- Nb [#229], +3.6% shear strain between [110] and [001]: PBEsol N(E) within ~0.2 eV of E_F 1.522 states/eV per atom, Fermi velocity averaged over the Fermi surface 5.591 10⁵ m/s
- AgCuZn4 [C2/m]: rev-vdW-DF2 N(E) within ~0.2 eV of E_F 0.209 states/eV per atom